Computed values

[r2SCAN] GaIn5Sb6 in P3m1, pressurized to 8 GPa: ΔV/V_0 = -12.46 %
[optB88-vdW] CuAg3Co3 in Cm: total magnetic moment per atom = 0.71 μ_B/atom
[r2SCAN] Al2Pt5Mg in I4/mmm: unit cell dimension a = 4.032 Å, length of lattice vector c = 14.59 Å, D_calc = 14.75 g cm⁻³, nearest-neighbor distance averaged over all atoms = 2.643 Å
[PBEsol] Li2MgSiTe4 in I-42m: lowest ω_opt(Γ) (< 0 if imaginary) = 40.98 1/cm, E_onset (α = 10 μm⁻¹) = 2.212 eV, reflectance at 589 nm = 28.10 %, n(589 nm) = 3.214, absorption index k at 589 nm = 0.352, n(193 nm) = 1.658
[SevenNet-0 (machine-learned potential)] CdRhH6 in R-3 (remark: doubtful: it relaxed to a cell whose proportions differ from the given one's by over 8%): lowest ω_opt(Γ) (< 0 if imaginary) = -69.07 1/cm
[r²SCAN+rVV10] PbP in R-3m: mean atomic volume = 28.8 A^3/atom
[r2SCAN] Ga7As6Sb in R3m: mean atomic volume = 23.6 A^3/atom
[r2SCAN] B-type Sc2O3 in C2/m: m_h* (harmonic average over directions) = 1.308 m_0